{"compound": "Hf2CrZn", "space_group": "P4/mmm", "method": "DFT-HSE06", "formation energy [eV/atom]": 0.18}
{"compound": "AlZrSc5Sn", "space_group": "Amm2, #38", "method": "DFT (LDA)", "remark": "doubtful: it includes the strain energy of another functional's geometry", "formation energy [eV/atom]": -0.36}
{"compound": "KZn2I5", "space_group": "C2, #5", "method": "DFT-r2SCAN", "formation energy [eV/atom]": -1.08}
{"compound": "Li3PSe4", "space_group": "Pmn21", "method": "DFT-r2SCAN", "formation energy [eV/atom]": -0.90}